r2SCAN predicts that the bound I–vacancy pair, with the vacancy on the Ti site, in Ti2N [P4_2/mnm, #136] (I environment: 8 Ti + 2 N, off-lattice host N) has an I LVM energy (lowest of 3 modes, fixed host) of 15 meV, a second-lowest of the three local vibrational mode energies of I (host atoms fixed) of 19 meV and a ħω_max of the three I modes (fixed host) of 22 meV.